Formula, Space group, Case, Method, Result
ZnIn2SnO6, #146, -, r2SCAN meta-GGA, shear elastic modulus 62 GPa; Young's modulus of elasticity 166 GPa
CrB-type LaGa, Cmcm, no spin, r2SCAN meta-GGA, mass per unit volume 6.18 g/cm3; E_coh per atom 4.08 eV/atom; DOS at the Fermi level 0.67 per eV per atom
CuZn7, #187, -, r2SCAN+rVV10, formation energy per atom -0.05 eV/atom
GdTe2, #129, (110) face, r2SCAN meta-GGA, surface energy γ 0.43 J/m2